DFT results

Calculations on Y2PtCuAl4 [Amm2] with r2SCAN+SOC yield an enthalpy of formation of -0.80 eV/atom.

With PBEsol, we obtain for Ti2RuSi2 [P4/mbm] a N(E) within ~0.2 eV of EF of 0.646 states/eV per atom, a G_VRH of 107.3 GPa, a modulus of elasticity (Hill average) of 269.9 GPa, an elastic stiffness constant C11 of 340.8 GPa, an elastic stiffness constant C12 of 152.0 GPa and an elastic stiffness constant C13 of 125.4 GPa.